First-principles data

Q: What does PBE0-D3(BJ)//ωB97X-D3(BJ) give for gaseous Ge(OMe)⁻ (triplet, anion of: methoxogermanium) (remark: the singlet is spin-contaminated, so the true gap is probably about twice this)?
A: The ΔE(triplet → singlet) excluding zero-point energy is 0.21 eV.

Task: estimate the rev-vdW-DF2//PBE0-D3(BJ) result for the gas-phase reaction cyclo[C(CH2CH3)(SiCl3)CHCHCHCH] → cyclo[C(CHCH3)CHCHCHCH] + SiHCl3 (remark: the same calculation in ωB97M-V missed its lab check on main-group barriers).
Answer: enthalpy of activation at 298 K for a single step 273.1 kJ mol⁻¹

Q: What does transition-state theory on ωB97M-V//r2SCAN+rVV10 give for the reaction O-H* + Hf(MeCp)2Me2 → O-Hf(MeCp)2Me* + CH4 (Hf(MeCp)2Me2 = dimethylbis(methylcyclopentadienyl)hafnium) at a full inhibitor layer of aniline (bound by aniline + OH* → C6H6N* + H2O; 4.2 per nm²) on amorphous HfO2 with 6.7×10¹⁴ OH/cm² (1.19 nm² surface unit cell, gas-phase pressure of 10 Pa) (remark: not checked against measurements; crowded by its periodic images; from a constrained structure, not a true saddle; one patch of a glass that a learned potential made; the final products' energy is unknown; with estimated vibrations)?
A: The base-10 logarithm of the per-site net rate in s⁻¹ at 150 °C, assuming no competing reactions is -54.0, the base-10 logarithm of the per-site net rate in s⁻¹ at 250 °C, assuming no competing reactions is -44.3 and the base-10 logarithm of the per-site net rate in s⁻¹ at 350 °C, assuming no competing reactions is -37.7.

Q: What does rev-vdW-DF2//r2SCAN+rVV10 give for MoO2Cl2 adsorbed on a full inhibitor layer of trimethoxy(propyl)silane (bound by Si(nPr)(OMe)3 → SiC5H13O2* + CH2O* + ½ H2; 2.0 per nm²), less one molecule per cell, on pristine Mo(110) (surface cell area 1.54 nm²) (remark: not checked against measurements)?
A: The ΔE_ads for the molecularly adsorbed state (negative = stable) is -4.88 eV.

Q: What does HSE06-D3(BJ)//r2SCAN+rVV10 give for the etch step (*Si)2(*SiBr)SiBr + HF(g) → (*Si)2(*SiBr)SiF + HBr(g) (HF replacing Br) on Si(100)-(2×1), with one Br on each dimer atom (1.18 nm² cell) (remark: its k-points omit Γ, so the gap may be too wide)?
A: The vacuum-referenced energy of the slab's lowest unoccupied state after reaction and desorption of any volatile product is -4.41 eV.

Q: What does PBE0-D3(BJ) on r2SCAN+rVV10 geometries give for one He atom in Ga2O3 (amorphous) (remark: not checked against measurements; a learned potential made the glass)?
A: The incorporation energy at the lowest-energy site (relative to the isolated gas species, negative if bound, median of 5 supercells) is 0.11 eV.

Task: estimate the rev-vdW-DF2 result for the reaction Hdmap* → dmap* + H* on Si-terminated NiSi2(111) (Hdmap: 1-dimethylamino-2-propanol, dmap: 1-dimethylamino-2-propoxide) (remark: this method missed its lab check).
Answer: reaction barrier measured from the adsorbed reactant 0.51 eV and transition-state energy relative to the gas-phase reactant -0.55 eV

Task: estimate the rev-vdW-DF2 result for bismuth adatom on a free-standing trigonal-prismatic (2H) MoSe2 monolayer.
Answer: stable defect charge q (EF = midgap) 0.00 e

Task: estimate the optB88-vdW on rev-vdW-DF2 geometries result for an ordered monolayer of the amine C6H7N (R-NH2 → RNH2*, R = phenyl) on clean cobalt (0001) surface (grafting density 3.17 molecules/nm², 1 per simulation cell) (remark: this kind of calculation missed its lab check; such changes were mostly too negative; noisy by about 0.05 eV).
Answer: coating-induced work function change -1.95 eV

Task: estimate the r2SCAN ΔSCF result for the mean line of the regular O atoms 3 to 5.5 Å from the metal in the monoclinic HfO2(010) in a stack of monoclinic HfO2(010) between Pt(111) electrodes (remark: one small model of the interface; the oxide's binding energies are probably too high).
Answer: O 1s binding energy relative to the Fermi level, calibrated to one measured line 530.21 eV

Task: estimate the HSE06 on r2SCAN geometries result for ZnO (P63mc) at a doping level of 1.2×10²¹ cm⁻³ (2.78% substitution of Zn by Ca) (periodically repeated neutral dopants, lattice constants fixed at the undoped r2SCAN values, no SOC) (remark: not checked against measurements).
Answer: CB velocity ratio (doped/undoped, corrected for zone folding, at the EF expected for 1 e⁻ per dopant) 1, unfolded CB spectral weight at EF assuming 1 e⁻ per dopant 97 %, Ca contribution to the conduction band at the energy reached by filling it with one electron per dopant 0.4 % and host CB weight on the substitution site before doping (at EF for one electron per dopant) 1.3 %

Task: estimate the rev-vdW-DF2 result for Cp adsorbed on Si-terminated C54-TiSi2(111) (remark: the surface itself rearranges).
Answer: shortest adsorbate-to-substrate C–Ti bond distance 2.35 Å and r_max(C–C), adsorbate-internal bonds 1.43 Å

Q: What does transition-state theory on optB88-vdW//r2SCAN+rVV10 give for the reaction RuO4 → RuO3* + O* at a full inhibitor layer of ethanol (bound by EtOH → C2H5O* + ½ H2; 4.7 per nm²), less one molecule per cell, on pristine Cu(111) (1.48 nm² surface unit cell, gas-phase pressure of 10 Pa) (remark: not checked against measurements; an unconfirmed saddle; its electronic state is in doubt; the inhibitors move aside, over an unknown barrier; the product can fall back, so it assumes a further step that takes 1 s; with estimated vibrations)?
A: The base-10 logarithm of the per-site net rate in s⁻¹ at 150 °C, assuming no competing reactions is -2.7, the base-10 logarithm of the per-site net rate in s⁻¹ at 250 °C, assuming no competing reactions is -2.0 and the base-10 logarithm of the per-site net rate in s⁻¹ at 350 °C, assuming no competing reactions is -1.6.

Task: estimate the DFT-PBEsol result for Y/Nb co-substituted Pca2₁ ZrO2 (Y on 6.25% of cation sites, Nb on 6.25% of cation sites) ((001) thin film, in-plane biaxial strain 0%, one Zr28Y2Nb2O64 quasirandom supercell, homogeneous ferroelectric switching with the path passing through the tetragonal polymorph) (remark: not checked against measurements).
Answer: ferroelectric switching barrier 32.7 meV per formula unit, energy difference between the reversed and initial states at fixed dopant positions -3.1 meV per formula unit and Ps = ΔP/2 along the c axis 53.7 μC cm⁻²

Task: estimate the harmonic transition-state theory on r2SCAN+rVV10//rev-vdW-DF2 result for CH2C(CH)CH2_ads → CH2C(C)CH2_ads + H_ads on silicon-terminated tetragonal MoSi2(112) (remark: the same calculation in rev-vdW-DF2 missed its lab check on barriers).
Answer: decadic logarithm of the forward rate coefficient in s⁻¹ at 200 °C 0.6, decadic logarithm of the forward rate coefficient in s⁻¹ at 300 °C 3.0, decadic logarithm of the forward rate coefficient in s⁻¹ at 400 °C 4.6 and log10 of the site-normalized backward rate constant in s⁻¹ at unit coverages, 300 °C 0.8

Task: estimate the transition-state theory with Eckart tunneling on r2SCAN-D4//ωB97X-D3(BJ) result for the gas-phase reaction MoOF4 + SiH3NHSiH3 → Mo(N(SiH3)2)(OH)F4 (second reactant: a molecular model of an imide bridge; surface modeled: silicon nitride) (remark: not checked against measurements).
Answer: log10 rate constant (cm3 molecule-1 s-1, 100 °C, high-P limit) -32.8, log10 rate constant (cm3 molecule-1 s-1, 200 °C, high-P limit) -29.1, log10 rate constant (cm3 molecule-1 s-1, 300 °C, high-P limit) -26.7 and log10 rate constant (cm3 molecule-1 s-1, 400 °C, high-P limit) -25.0

Q: What does LAK ΔSCF on r2SCAN geometries give for a Hf atom (bonded to 6 O at 2.06 to 2.33 Å and 1 N at 2.44 Å; 3.4 Å from the defect's centre; 3.4 Å into the amorphous HfO2 from the electrode's outer plane) at C on O's site (in the electrode's outer plane) in a stack of TiN(001)/a-HfO2/TiN(001) MIM structure with 5.2 added oxygen atoms per nm² (remark: atoms' shifts narrowly missed their lab check; one small model of the interface; the stack has a lower, rebuilt form; includes a wider rearrangement of the stack; atoms move off their sites; the shift's zero is unsure by a few tenths of an eV; the frozen core made Hf's shifts 21% too large in test molecules)?
A: The Hf 4f binding energy shift with respect to the average in defect-free amorphous HfO2 at 3–5.5 Å from the metal is 0.51 eV.

Q: What does DD-PBE0 on HSE06 geometries give for F at an interstitial site next to F at an interstitial site in bixbyite In2O3 [Ia-3] (charge -1, spin 1/2, about C1 symmetry, nucleus: In with 6 O at 2.07 to 2.21 Å, 2.13 Å from the atom with the most spin)?
A: The ¹¹⁵In nuclear quadrupole coupling constant is 178 MHz and the atomic spin population (Voronoi partitioning) is -0.005 electrons.

Task: estimate the DFT (r2SCAN) result for polar orthorhombic (Pca21) Hf0.5Zr0.5O2 with Ca on 6.25% of the cation sites and Nb on 12.5% of the cation sites (stress-free, one quasi-random Hf13Zr13Nb4Ca2O64 cell, uniform polarization reversal through the tetragonal structure) (remark: not checked against measurements; the tetragonal structure is no minimum here, so the path may pass by others).
Answer: ferroelectric switching barrier 43.8 meV per formula unit, energy difference between the reversed and initial states at fixed dopant positions -17.1 meV per formula unit and Ps = ΔP/2 along the c axis 50.8 μC cm⁻²

Q: What does vdW-DF2 give for TaF5 on an otherwise clean W(110) surface (coverage 0.88 per nm², reacted: split into TaF4 (on W) and F (on W), 1 Ta-F bond opened) (remark: the same calculation in r2SCAN+rVV10 missed its lab check; counts from the monomer, though the vapour can be largely dimers; other products may be lower)?
A: The reaction energy for chemisorption from the gas, with reaction at the surface (negative = exothermic) is -1.78 eV.

Task: estimate the a collision-limit estimate on PBE0-D3(BJ) result for the gas-phase reaction YCl3(CO) → YCl3 + CO (remark: not checked against measurements).
Answer: upper limit of log10 k∞ (k∞ in s⁻¹) at 200 °C 10.1, upper limit of log10 k∞ (k∞ in s⁻¹) at 300 °C 11.2 and upper limit of log10 k∞ (k∞ in s⁻¹) at 400 °C 12.0

Task: estimate the HSE06 on r2SCAN geometries result for an H atom (neighbours Zn at 1.68 Å (which has 3 O), Ga at 1.95 Å (4 O); nearest O at 2.62 and 2.69 Å) at interstitial H (charge 0; as H on metal; nearest metals Zn at 1.7 Å, Ga at 2.0 Å, Zn at 3.3 Å, Zn at 3.7 Å and In at 3.7 Å) in amorphous InGaZnO4 of low density (4.75 g/cm³) (remark: a learned potential made the glass; the structure isn't a minimum in HSE06; this form is never the stable one in HSE06).
Answer: ¹H a_iso 604 MHz, smallest-magnitude principal value of the ¹H hyperfine tensor 602 MHz, intermediate-magnitude principal value of the ¹H hyperfine tensor 604 MHz and principal hyperfine parameter Aii of ¹H (largest in magnitude) 607 MHz

Task: estimate the hybrid DFT (HSE06) result for an N dangling bond (backed by two Si) with O in place of the N near the interface of Si3N4 on Si(001) (0.6 Å into the a-Si3N4 from interface 2) (remark: one site in one model; shallow levels aren't counted).
Answer: Fermi-level-independent charge state within the band gap of Si 0.00 e

Q: What does rev-vdW-DF2 give for an ordered monolayer of the carboxylic acid C11H5F17O2 (R-COOH → RCOO* + ½ H2, R = 1H,1H,2H,2H-perfluorodecyl) on clean ruthenium (0001) surface (grafting density 2.65 molecules/nm², 1 per simulation cell) (remark: this kind of calculation missed its lab check)?
A: The molecular layer thickness, taken as the vertical distance from the uncoated surface's top atom to the layer's top atom, H not counted is 12.2 Å.

Task: estimate the CCSD(T)//ωB97X-D3(BJ) result for the CF2ICF2 + F⁺ + 2e⁻ channel in the electron ionization of gas-phase C2F5I (parent molecule: pentafluoroiodoethane).
Answer: thermochemical threshold at 0 K 22.58 eV

Q: What does rev-vdW-DF2 give for cleavage of nitrogen from surface-bound CH2N, with CH2 and N both staying adsorbed, on Al3Ta(110) terminated by aluminum (remark: this method missed its lab check)?
A: The reaction barrier measured from the adsorbed reactant is 1.22 eV.

Q: What does DFT-PBEsol give for P42/nmc tetragonal Hf0.5Zr0.5O2 containing 6.25% lanthanum and 6.25% tantalum on the metal sites (epitaxially strained to the (001) plane of the polar phase at 0% biaxial strain, in its own lowest-energy orientation, single Hf14Zr14La2Ta2O64 SQS) (remark: not checked against measurements; the tetragonal cell is distorted, and is tetragonal only on average)?
A: The average high-frequency dielectric constant ε∞ is 5.35.

Q: What does PBEsol + Boltzmann transport with a constant relaxation time give for hexagonal YPtAs [P63/mmc] (r2SCAN-relaxed structure) (remark: the same calculation in r2SCAN missed its lab check on Hall coefficients for a constant mean free path; so anisotropic that a polycrystal's value can lie far from the mean)?
A: The ordinary RH (B ∥ a, B → 0, 295 K) is -3.40 ×10⁻¹⁰ m³/C, the initial slope dρ_H/dB of the ordinary Hall resistivity at 295 K for B ∥ c (negative if electron-like) is 23.0 ×10⁻¹⁰ m³/C and the direction-averaged ordinary low-field Hall coefficient RH at 295 K (negative for electrons) is 5.39 ×10⁻¹⁰ m³/C.

Task: estimate the r2SCAN+rVV10 result for the removal of one surface atom as SiF4(g) on originally pristine β-phase Si3N4(10-10) surface that has adsorbed 6.8 HF per square nanometer (1.32 nm² supercell) (remark: not checked against measurements; a rebuilt layer, which a real surface needn't reach; an upper bound).
Answer: energy required for removal at the least strongly held site found, any ligands being taken from the surface 5.65 eV

Q: What does transition-state theory on r2SCAN-D4//PBE0-D3(BJ) give for the gas-phase reaction HfCp(NMe2)3 + H2O → Hf(NMe2)3(OH) + CpH (remark: not checked against measurements; the barrier from the reactants' complex may be much higher)?
A: The log10 k_eff (s⁻¹) per molecule at 100 Pa co-reactant pressure and 200 °C is -3.2, the log10 k_eff (s⁻¹) per molecule at 100 Pa co-reactant pressure and 300 °C is -2.3 and the log10 k_eff (s⁻¹) per molecule at 100 Pa co-reactant pressure and 400 °C is -1.6.

Q: What does r2SCAN+rVV10 give for a free-standing (001) film of 8 cation layers cut from θ (C2/m) Al2O3 (indexed on a 11.8 × 2.9 × 5.6 Å cell, bare) (remark: not checked against measurements)?
A: The mean cation–anion bond length in cation layer 1 (numbered from the surface, average of the two faces) is 1.839 Å, the mean cation–anion bond length in cation layer 2 (numbered from the surface, average of the two faces) is 1.839 Å, the mean cation–anion bond length in cation layer 3 (numbered from the surface, average of the two faces) is 1.846 Å and the mean cation–anion bond length in cation layer 4 (numbered from the surface, average of the two faces) is 1.850 Å.

Task: estimate the RPBE//r2SCAN+rVV10 result for the reaction O-SiH(NMe2)2* + NH2 → O-SiH(NMe2)(NMeCH2)* + NH3 (hydrogen abstraction by a radical; following O-H* + SiH(NMe2)3 → O-SiH(NMe2)2* + HNMe2; the grafted Si is bonded to one O of the surface) on (101)-oriented alpha-cristobalite SiO2 with a silanol number of 4.9 OH/nm2 (all single silanols) (cell area 1.63 nm²) (remark: not checked against measurements).
Answer: E(separated products) − E(separated reactants) -0.75 eV, energy of the adsorbed products relative to the separated reactants, prior to desorption -0.75 eV and desorption energy of the gas-phase product 0.00 eV